Calculated properties

r²SCAN run on the Al-terminated θ-CuAl2(110) / Si-terminated fluorite NiSi2(111) junction, listed from the bottom up, matched at 4:7 surface cells, strained by up to 2.5%, each crystal's close-packed rows turned from the last one's by 9° (remark: an idealized interface; a lower structure may exist) finished: interlayer spacing (between the lower CuAl2 and the upper NiSi2) = 1.67 Å, shortest Al–Si bond length across the CuAl2(bottom)/NiSi2(top) interface = 2.52 Å, shortest Al–Ni bond length across the CuAl2(bottom)/NiSi2(top) interface = 2.50 Å, shortest Cu–Si bond length across the CuAl2(bottom)/NiSi2(top) interface = 2.36 Å, shortest Cu–Ni bond length across the CuAl2(bottom)/NiSi2(top) interface = 3.05 Å
LAK on r2SCAN geometries run on GaN (P63mc) with Ge on 2.08% of the Ga sites (9.2×10²⁰ cm⁻³), periodic array of neutral dopants, at the undoped r2SCAN lattice, no spin-orbit coupling (remark: not checked against measurements) finished: E_F relative to the CB edge (undoped host, rigid bands, equal number of added electrons) = 1.134 eV, N(E_F) of the undoped host with rigid bands filled to the same electron concentration = 1.7e+21 per eV per cm³
r²SCAN run on amorphous InGaZnO4, 9 O atoms (those within 4 Å of the defect) at an O vacancy holding one H (charge -1; as H on metal; the missing O was bonded to 2 In and 2 Zn; nearest metals Zn at 1.6 Å, Zn at 2.2 Å, In at 2.3 Å, In at 2.6 Å and Zn at 3.1 Å) (remark: not checked against measurements; a learned potential made the glass; it may ionize in a larger cell; metals trap two of the electrons, and in HSE06 such forms are almost never as stable as charge +1; includes a lasting rearrangement of the glass; without the cell's charged background, about 0.2 eV higher per unit of positive charge) finished: mean O 1s ΔBE (initial state, same atoms, defective minus defect-free) = 0.01 eV
harmonic transition-state theory on rev-vdW-DF2 run on reaction Ti(NH2)CpCl2* → TiCpCl2* + NH2* on N/Ti-terminated TiN(100) (remark: this method missed its lab check on barriers) finished: log10 of the rate constant of the forward reaction in s⁻¹ at 200 °C = 4.9, log10 of the rate constant of the forward reaction in s⁻¹ at 300 °C = 6.3, log10 of the rate constant of the forward reaction in s⁻¹ at 400 °C = 7.3, log10 of the backward rate constant in site⁻¹ s⁻¹ at 300 °C and unit coverages = 8.1
BEEF-vdW on rescaled rev-vdW-DF2 geometries run on inward diffusion of C at the Ir(100) surface, 1.7 C atoms/nm², from its most stable site up to 2.15 Å deep to that 2.15 to 4.3 Å deep (remark: the real surface reconstructs, unlike this one) finished: overall activation energy (no ZPE) = 1.74 eV
ωB97M-V//r2SCAN+rVV10 run on hydroxylated α-cristobalite SiO2(101) surface with a single-silanol density of 4.9 OH/nm², etch step (*NH)(*O)2SiF + H(g) → (*O)2SiHF + *NH• (H• breaking the Si-N back bond, from the Si side; NH in place of one of the site's O neighbours), 1.63 nm² supercell (remark: not checked against measurements) finished: binding energy of the reactant on the surface before reaction (negative if bound) = 0.02 eV
GGA-PBEsol run on face-centered cubic aluminium, diffusion of Al-site W via Al vacancies, path: the lowest for long-range travel (remark: this method missed its lab check) finished: E_m(ΔV/V_0 = -1.5%, hydrostatic strain) = 2.563 eV, E_m(ΔV/V_0 = +1.5%, hydrostatic strain) = 2.514 eV, E_m at -2% biaxial (111) in-plane strain, most favourable orientation = 2.493 eV, E_m at +2% biaxial (111) in-plane strain, most favourable orientation = 2.431 eV, migration energy at -1% strain under uniaxial stress along [100], most favorable orientation = 2.514 eV, migration energy at +1% strain under uniaxial stress along [100], most favorable orientation = 2.459 eV
LC-ωPBE-D3(BJ)/SMD//B3LYP-D4 run on the aqueous cleavage of the Si-O bond of Si(OSiH3)2(OH)-OSiH3 (a cluster model of SiO2) by HF with acetic acid, 3 further explicit waters, etchant at 1 mol/L, its parts already together, associative path (remark: this method missed its lab check) finished: Gibbs free energy of the reactant complex relative to the separated reactants at 25 °C = 18.4 kJ/mol, free energy of TS1 (Si–F formation with H transfer) relative to the isolated reactants at 25 °C = 55.3 kJ/mol, Gibbs free energy at 25 °C of adduct intermediate Int1 referenced to the infinitely separated reactants = 42.3 kJ/mol, Gibbs free energy change from the separated reactants to the second intermediate, an adduct, at 25 °C = 47.5 kJ/mol, Gibbs free energy of the product complex relative to the separated reactants at 25 °C = 21.0 kJ/mol
r²SCAN run on amorphous InGaZnO_x (In/Ga/Zn molar ratio 1/3/6), O atom (bonded to 1 Ga and 2 Zn; 1.76 Å from the defect) at interstitial H (charge -1; as a hydroxyl; nearest metals Zn at 2.4 Å, Zn at 2.5 Å, Zn at 2.6 Å, Ga at 2.6 Å and Zn at 3.0 Å) (remark: such values missed their lab check; a learned potential made the glass; metals trap two of the electrons, and in HSE06 such forms are almost never as stable as charge +1; includes a lasting rearrangement of the glass) finished: ¹⁷O quadrupole coupling C_Q (eQV_zz/h) = 4.77 MHz, η_Q = 0.75
optB88-vdW//rev-vdW-DF2 run on surface-bound CH3 on the (111) facet of copper, supercell area of 0.9 nm² finished: average adsorption energy per adsorbate at a coverage of 8.9 nm⁻² (negative if bound) = -1.47 eV, average adsorption energy per adsorbate at a coverage of 10.0 nm⁻² (negative if bound) = -1.39 eV
r²SCAN run on H-passivated Si(100)-2×1 (one H on every dimer atom) after an uptake of 0.8 HCl/nm², recoil ejection of H from the surface, outward normal impulse on the hydrogen atom, bound to 1 surface silicon atom and recessed 0.49 Å from the highest atom, 1.18 nm² simulation cell at 0 K (remark: this method missed its lab check on differences between elements' cohesive energies) finished: vertical dissociation energy for removing a neutral hydrogen atom at fixed geometry = 3.50 eV
RPBE//rev-vdW-DF2 run on HCOOH* → CHOH* + O* on EtCp-precovered Ru(0001) (1.9 EtCp/nm²), supercell area of 1.59 nm² (remark: the clean surface's cell may differ in width) finished: ΔE_TS relative to the clean surface (gas-phase reference for both) = 0.59 eV
r²SCAN run on nickel monoaluminide (Pm-3m, #221), Fe substituting for Al at the (112) antiphase boundary, displacement vector 1/2[11-1] (remark: not checked against measurements; this method probably overstates the magnetism) finished: E_seg at the site nearest the fault plane, negative for binding = -0.301 eV
optB88-vdW//rev-vdW-DF2 run on an adlayer of atomic O on Si-terminated hexagonal MoSi2(10-11), 1.07 nm² cell (remark: not checked against measurements; the surface itself rearranges; may be far too high, as forms that rebuild the surface were set aside) finished: mean reaction energy per adsorbate for forming the adlayer from O2(g), at 23.4 nm⁻² = -3.68 eV
scalar-relativistic Hartree-Fock run on isolated neutral P–Cl atom pair, lowest-energy spin-unrestricted solution found (remark: unlike r2SCAN's) finished: net unpaired electron count at an internuclear distance of 0.15 Å = 2, net unpaired electron count at an internuclear distance of 0.4 Å = 2, net unpaired electron count at an internuclear distance of 0.45 Å = 2, net unpaired electron count at an internuclear distance of 0.5 Å = 2, net unpaired electron count at an internuclear distance of 0.6 Å = 2, net unpaired electron count at an internuclear distance of 0.7 Å = 2
LAK on r2SCAN geometries run on amorphous In2O3 (a-In2O3), O atom (neighbours In at 2.04 Å (which has 5 O), In at 2.12 Å (6 O), In at 2.13 Å (5 O); 2.6 Å from the defect) at an O vacancy (charge +2; the missing O was bonded to 4 In; nearest metals In at 2.3 Å, In at 2.5 Å, In at 2.5 Å, In at 2.6 Å and In at 3.1 Å) (remark: such values missed their lab check; a learned potential made the glass) finished: ¹⁷O quadrupole coupling C_Q (eQV_zz/h) = 3.28 MHz, η_Q = 0.41